Computed values

Formula; Space group; Case; Theory; Remark; Result
monoclinic Cd1 H1 P2; No. 15; -; DD-r²SCANH with spin-orbit coupling; -; calculated band gap E_g 2.09 eV
CoNiBeAl; F-43m; -; r2SCAN; -; magnetization M 0.00 μB/atom
KPt4CdB2; I-42m; -; PBEsol; -; E_f -0.24 eV atom⁻¹
monoclinic O9 Ti4 Tl2; No. 12; -; r²SCAN+rVV10; -; "crystallographic density D_x 6.03 g/cm^3; decomposition energy (negative if stable) 3 meV per atom; crystal binding energy relative to isolated atoms 6.21 eV atom⁻¹"
rhombohedral Hg8 Mg7 S8 Se8 Tc1; No. 160; -; r2SCAN; -; "shear modulus 15 GPa; modulus of elasticity in tension 42 GPa"
orthorhombic Ga1 Li1 Mg2 Te4; No. 31; -; the study of doping limits (r²SCAN+rVV10, against HSE06's band edges); -; "p-type dopability limit above the valence band edge 0.78 eV; E_C − E_F at the n-type doping limit 0.92 eV; lower of the n-type and p-type doping limits 0.78 eV"
monoclinic B4 Re1 U1; No. 10; -; r2SCAN; -; "crystallographic density D_x 12.54 g/cm^3; decomposition energy (negative if stable) 77 meV per atom; crystal binding energy relative to isolated atoms 6.80 eV atom⁻¹; density of states at the Fermi level 0.39 per eV per atom"
tetragonal As4 Cs1 La1 Ru4; No. 123; -; r2SCAN; -; "shear modulus 36 GPa; modulus of elasticity in tension 93 GPa"
orthorhombic Ge1 Li2 S4 Zn1; No. 31; P_S defect; the study of a defect (r²SCAN, against HSE06's band edges); -; defect formation energy for a midgap Fermi level, minimized over the allowed atomic chemical potentials 1.46 eV
hexagonal As1 Co1 Ti1; No. 189; -; r2SCAN; -; bulk elastic modulus 180 GPa
triclinic Br7 Hg2 I1 Mo3; No. 2; -; r²SCAN+rVV10; -; V/N 29.6 Å³ per atom
monoclinic B2 Cu2 I2 O3; No. 5; -; r2SCAN; -; bulk elastic modulus 23 GPa
rhombohedral La2 Mg1 O6 Si1; No. 148; (112̄0) slab; r2SCAN; -; surface energy γ 1.29 J/m2
orthorhombic As1 Cl1 O4 Sr2; No. 57; -; r2SCAN; -; magnetization M 0.00 μB/atom
triclinic Mn4 O19 Rh6; No. 2; (010) slab; r2SCAN; -; vacuum work function 5.71 eV
cubic Al8 Fe3 Ni4; No. 221; Va_Fe[0] defect, μ_Fe at the Fe-rich limit; r2SCAN; -; formation energy E_f 0.23 eV
trigonal F5 Rb1 Si1; No. 164; (101̄0) slab; r²SCAN+rVV10; -; surface energy γ 0.20 J/m2
Hf8Tl2Al2N5; P-3m1; -; PBEsol; -; "shear modulus 91 GPa; modulus of elasticity in tension 228 GPa"
monoclinic Cs1 Nb3 O6; No. 8; (001) slab; r²SCAN+rVV10; may be polar; surface energy γ 0.55 J/m2
orthorhombic Ni1 Ru1 W2; No. 63; -; r2SCAN; -; V/N 13.9 Å³ per atom
PtTi9O20; Cmmm; -; r2SCAN; -; V/N 10.5 Å³ per atom
cubic Ti₃Sb; -; -; r2SCAN; -; "shear modulus 64 GPa; modulus of elasticity in tension 164 GPa"
K2BaAu4; Immm; -; r2SCAN; -; magnetization M 0.00 μB/atom
triclinic As5 Bi1 O30 Ta6; No. 1; (001) slab; HSE06, as a correction to r²SCAN+rVV10; a learned potential puts a cut that couldn't be used 0.07 J/m² lower; "HSE06 ionization potential 10.64 eV; electron affinity χ of the lowest-energy surface calculated with HSE06 7.53 eV"
monoclinic Cd1 P1 Sb1; No. 5; -; HSE06; -; "calculated E_g (direct) 1.36 eV; calculated SOC-corrected band gap 0.74 eV"
tetragonal Si1 Tc3; No. 86; -; r2SCAN; -; bulk elastic modulus 281 GPa
triclinic Ba8 O32 Pd1 Sr7; No. 1; -; r2SCAN; -; calculated band gap E_g 1.85 eV
tetragonal Mg1 N4 Re1 Sc1; No. 91; -; r2SCAN; -; calculated band gap E_g 1.98 eV
tetragonal ordered Na₀.₅Li₀.₅CaLuSiO₄F₂; No. 142; -; r2SCAN; -; decomposition energy (negative if stable) 40 meV per atom
NiCo2AsTe2; Cmcm; -; r2SCAN; -; V/N 19.2 Å³ per atom
SrO; R3m; -; r2SCAN; -; magnetization M 0.00 μB/atom
orthorhombic Cd1 Cu1 Ge1 O4; No. 74; -; HSE06; the magnetic order is undecided; magnetization M 0.14 μB/atom